Calculated properties

crystal; space group; system; functional; remark; substitution energy [eV]
YHfB4; P-3m1; Ti substituting for Hf, 1 in 9; r2SCAN meta-GGA; -; 0.3
trigonal Zn8Zr3Sc; P3m1; Hf on the Zr site (next to 12 Zn and 4 Zr), 1 in every 9 substituted; DFT-LDA; doubtful: it includes the strain energy of another functional's geometry; 0.2
cubic Al2Ta3C; P4132; Be on the Al site, 1 in every 8 substituted; HSE06 hybrid DFT; doubtful: it includes the strain energy of another functional's geometry; 0.4
Na2LiRhH6; Fm-3m; Mg substituting for Li, 1 in 4; GAM; doubtful; 1.6
BiPd5Se2; -; In on the Bi site in a sheet, 1 in every 4 substituted; r2SCAN+SOC; doubtful: it includes the strain energy of another functional's geometry; -1.6
W2TiSi2C5; P3m1; Ga substituting for Si (site 2 of 2), 1 in 8; r2SCAN meta-GGA; -; 0.7
trigonal PtHfS2Se2; P-3m1; Br on the Se site, 1 in every 8 substituted; DFT-LDA; doubtful: it includes the strain energy of another functional's geometry; 0.3
orthorhombic Cu13Au3; Amm2; Pd on the Au site (next to 2 Au and 10 Cu), 1 in every 6 substituted; r2SCAN meta-GGA; -; -0.4
orthorhombic Sc2Ba2O5; Pbam; Se on the O site (site 2 of 3), 1 in every 20 substituted; DFT (PBEsol); -; 4.2
hexagonal WNa6P4; P63mc; S on the P site (7-fold site), 1 in every 16 substituted; DFT (PBEsol); -; -0.8
WTiC2; P31m; Mn substituting for Ti (3-fold site), 1 in 9; r2SCAN+rVV10; -; 1.5
cubic perovskite CdRbF3; -; Ga on the Cd site, 1 in every 7 substituted; r2SCAN meta-GGA; -; 0.2
Ga2Al3PAs4; R3m; Be substituting for Al (site 2 of 3), 1 in 21; HSE06 hybrid DFT; doubtful: it includes the strain energy of another functional's geometry; 1.7
orthorhombic Al3In2P3As2; Imm2; Sn on the Al site (site 2 of 3), 1 in every 15 substituted; DFT-LDA; doubtful: it includes the strain energy of another functional's geometry; 1.8
tetragonal Cu2SrSiS4; I-42m; Ge on the Si site, 1 in every 4 substituted; DFT (PBEsol); -; 1.0
tetragonal TiSrO3; -; Ge on the Ti site, 1 in every 8 substituted; SevenNet-l3i5 (machine-learned potential); -; 4.5